Formula & Symmetry & System & Theory & Remark & Result \\
\hline
PdSi & Pnma & substrate-free layer, 0.86 nm thick, parallel to the (010) plane, 5-layer slab at 300 K, current in the [001] direction & PBEsol + non-self-consistent spin-orbit coupling on rescaled r²SCAN geometries & not checked against measurements & ballistic conductance per width (Fermi level shifted by -0.2 eV) 3.80 G₀/nm; ballistic conductance per width (Fermi level shifted by -0.1 eV) 3.66 G₀/nm; ballistic conductance per width (Fermi level shifted by +0.1 eV) 3.94 G₀/nm; ballistic conductance per width (Fermi level shifted by +0.2 eV) 3.68 G₀/nm \\
wurtzite GaN & - & As_N-As_N associate, +1 charge state, S = 1/2, symmetry close to Cs & HSE06 & - & net spin on all the As atoms 0.54 electrons; net spin on all the Ga atoms 0.22 electrons; net spin on all the N atoms 0.24 electrons \\
4H-CSi & P63mc & Ge_Si-Be_Si associate, 4H polytype, charge -1, spin 1/2, on the hexagonal site of Si and the hexagonal site of Si, about C1 symmetry, nucleus: Be with 3 C at 1.83 to 1.84 Å, part of the defect, 2.23 Å from the atom with the most spin & HSE06 & - & isotropic ⁹Be hyperfine coupling a 3.16 MHz; axial ⁹Be hyperfine coupling b (A∥ = a + 2b) -1.46 MHz; quadrupole coupling eQVzz/h of ⁹Be 1.61 MHz; field-gradient asymmetry η 0.02; net spin on the atom (in its Voronoi cell) 0.053 electrons; net s spin on the atom (in its PAW sphere) -0.002 electrons \\
HF-treated MoO3(010) (alpha phase, bare before treatment, 5.4 molecules adsorbed per nm²) & - & surface unit cell of 1.29 nm² & r²SCAN+rVV10 & a rebuilt layer, which a real surface needn't reach; from a provisional projection; the slab may be too thin & mean ICOHP of the intact back bonds to Mo before the modification (surface O bonded to 1 H of the added atoms) -5.21 eV; mean ICOHP of the intact back bonds to Mo after the modification (surface O bonded to 1 H of the added atoms) -4.96 eV \\
a-In-Zn-O (cation ratio In:Zn = 1:2) & - & O atom (bonded to 2 In and 2 Zn at 1.90 to 2.43 Å), sample 3, generated by quenching, no defect introduced & r²SCAN with semicore states & such values missed their lab check; a learned potential made the glass & quadrupole coupling C_Q of ¹⁷O -1.48 MHz \\
α-Ga2O3 (R-3c) with W at 3.12% of the Ga positions and a dopant density of 1.3 × 10²¹ /cm³ & - & neutral dopant array, unrelaxed cell (undoped r2SCAN lattice), site symmetry 3, SOC off & TASK on r²SCAN geometries & not checked against measurements & computed mean energy of the majority-spin W d level in the gap (above the valence band edge) 3.83 eV; computed bottom of the majority-spin W d level in the gap (above the valence band edge) 3.79 eV; computed top of the majority-spin W d level in the gap (above the valence band edge) 3.90 eV; filling of the majority-spin W d level in the gap 100 %; share on W of the majority-spin W d level in the gap 78 % \\
an O vacancy near the interface of orthorhombic HfO2(100) on amorphous SiO2 & - & 5.8 Å into the orthorhombic HfO2 from interface 1, at a site bonded to 3 Hf & HSE06 & one site in one model; this method missed its lab check & transition level above valence band of amorphous SiO2 (+1/0) 4.68 eV; transition level below conduction band of amorphous SiO2 (+1/0) 2.79 eV; transition level above valence band of orthorhombic HfO2 (0/-1) 5.32 eV; transition level below conduction band of orthorhombic HfO2 (0/-1) 0.71 eV; transition level above valence band of amorphous SiO2 (0/-1) 5.91 eV; transition level below conduction band of amorphous SiO2 (0/-1) 1.56 eV \\
zinc-blende SiGe & F-43m & Hg on Si's site, an ordered alloy, charge -1, spin 1/2, about Cs symmetry, nucleus: Ge with 4 Si at 2.40 to 2.41 Å, 3.82 Å from the atom with the most spin, mean of 2 alike & HSE06 & sensitive to the k-mesh; the isotropic part lacks core polarization & principal ⁷³Ge hyperfine value (smallest in size) -6.27 MHz; principal ⁷³Ge hyperfine value (middle in size) -6.52 MHz; principal ⁷³Ge hyperfine value (largest in size) -12.8 MHz \\
HfO2/SiO2 bilayer on (001)-oriented Si0.75Ge0.25 epitaxially strained to the Si lattice & - & added O atom (bonded to 1 Si at 1.59 Å and 1 Ge at 1.87 Å with an angle of 123°; 0.3 Å into the Si0.75Ge0.25 from the Si0.75Ge0.25/SiO2 interface at the channel's upper face) at a Si dangling bond (backed by one Ge, one O and one Si) with added O (charge +1; 0.2 Å into the Si0.75Ge0.25 from the Si0.75Ge0.25/SiO2 interface at the channel's upper face) in a stack & r²SCAN ΔSCF on HSE06 geometries & atoms' shifts narrowly missed their lab check; one small model of the interface; the alloy is an ordered stand-in; the defect has rebonded away from its first site; includes this model's interface dipole & core-level O 1s binding-energy shift (relative to the mean line inside the amorphous SiO2 on the channel's upper face without the defect) -1.27 eV \\
Ag_i in a-SiCN:H ([H] = 39 at.%) & - & electron chemical potential at midgap & PBEsol on r²SCAN geometries & not checked against measurements; the glass is a bond-switching model; no lower charge was tried & most stable charge state -1 e \\
C dangling bond (backed by three C, a C on a Si site of the top layer) with added SH near the interface of SiO2 on the polar faces of 4H-SiC (model 4) & - & 1.1 Å deep in 4H-SiC, interface 1, Si-face (0001) 4H-SiC/SiO2 & r2SCAN & one site in one model; the site was built around H, so may be tight; a lower structure may be missing; its depth differs with its charge; not checked against measurements & passivation reaction energy (negative if exothermic) exchanging atoms with orthorhombic S8 and H2 molecules (Fermi level at mid-gap of 4H-SiC) -0.43 eV; passivation reaction energy (negative if exothermic) from H2S, releasing 1/2 H2 (Fermi level at mid-gap of 4H-SiC) -0.15 eV \\
cubic diamond (C) & - & N_C-Al_C associate, charge -1, spin 1/2, about Cs symmetry, nucleus: Al with 1 N at 1.71 Å and 3 C at 1.78 to 1.80 Å, part of the defect, 2.64 Å from the atom with the most spin & r²SCAN on HSE06 geometries & - & quadrupole coupling eQVzz/h of ²⁷Al 8.69 MHz; net spin on the atom (in its Voronoi cell) 0.001 electrons \\
B2Ti & P6/mmm & Nb diffusion via vacancies, on the Ti sublattice, in a pair with one Ti vacancy & PBEsol on r²SCAN geometries & the same calculation in r2SCAN missed its lab check; may not be converged with the cell's size & activation energy of diffusion at a fixed vacancy concentration 7.22 eV \\
gaseous RuCp(allyl)(CO) & - & name: (allyl)(carbonyl)(cyclopentadienyl)ruthenium & binary-encounter-Bethe (BEB) theory on G0W0 levels//ωB97X-D3(BJ) & not checked against measurements & electron-impact ionization rate coefficient (Maxwellian electrons, kT = 2 eV) 1.5e-15 m³/s; electron-impact ionization rate coefficient (Maxwellian electrons, kT = 3 eV) 9.3e-15 m³/s; electron-impact ionization rate coefficient (Maxwellian electrons, kT = 5 eV) 4.9e-14 m³/s; electron-impact ionization rate coefficient (Maxwellian electrons, kT = 10 eV) 2.3e-13 m³/s \\
Al2Sc & Fd-3m & interstitial N next to a vacancy of Sc & PBEsol + defect scattering theory & not checked against measurements; only metastable, as the same atoms are lower as a pair & residual resistivity in the dilute limit 46.1 μΩ cm per at.% \\
pristine Ru(0001) slab & - & band of the S-C stretch of CH2 bonded to C and S (one mode per cell) at the reacting site after the step EtSH → SEt* + H* (EtSH dissociates at a bond to H), 1.0 nm² supercell & r²SCAN+rVV10 & the product may have lower forms & mean length of the stretching bonds 1.835 Å; Cartesian force constant between the bond's two atoms (along the bond) 8.2 eV/Å² \\